Computed values

crystal; space group; system; functional; remark; result
Co2FeScSb2; Pmn21, orthorhombic; -; r2SCAN+rVV10; -; "density of electronic states g(E) within roughly 0.4 eV on either side of the Fermi level 0.460 states/eV per atom; electron spin polarization in an energy window around EF 41.97 %; highest spin moment of any atom 3.090 μB"
Ni2TiTe3; P21/m, monoclinic; Hf_Ti defect, 1 out of 4; SevenNet-l3i5 (machine-learned potential); doubtful: it includes the strain energy of another functional's geometry; substitution energy -0.22 eV
MgCa2S3; Immm, orthorhombic; -; DFT-PBEsol; -; heat of formation -1.95 eV atom⁻¹
Cu2Pt5NiFe4; I4/mmm, tetragonal; -; SevenNet-0 (machine-learned potential); -; "aggregate shear-wave velocity VS 1.792 km/s; Debye temperature derived from elastic moduli 254.2 K"
La2Pt6Zn; P-3m1; -; PET-OMAD-S (machine-learned potential); -; bulk modulus K 147 GPa
RuB(100) slab; Immm, orthorhombic; thickness t = 7.2 Å; hybrid DFT (HSE06); doubtful: it includes the strain energy of another functional's geometry; surface energy γ 2.83 J/m^2
Co6IrTa; P4/mmm, tetragonal; neutral Ta_Ir defect, 32 atoms per supercell, pure elements as reference; DFT (r2SCAN); -; defect formation energy -0.39 eV
Ti3PbO7; P21/m, monoclinic; In_Ti defect (site 3 of 3), 1 out of 12; hybrid DFT (HSE06); -; calculated gap between the highest occupied and lowest unoccupied levels 0.000 eV
Al3AuY3Si2(10-10) slab; P-62m, hexagonal; thickness t = 6.0 Å; mBEEF; doubtful: it includes the strain energy of another functional's geometry; surface energy γ 1.07 J/m^2
InZnNO(100) slab; Pca21, orthorhombic; thickness t = 11.7 Å; hybrid DFT (HSE06); -; surface energy γ 1.17 J/m^2
ordered In0.75Ga0.25P; I-42m, tetragonal; neutral Ga_In defect (site 1 of 2), 32 atoms per supercell, pure elements as reference; DFT (r2SCAN); -; defect formation energy -0.04 eV
In2Ge; Fm-3m; (110) surface, 4.8 Å film; WC; doubtful: it includes the strain energy of another functional's geometry; surface energy γ 0.60 J/m^2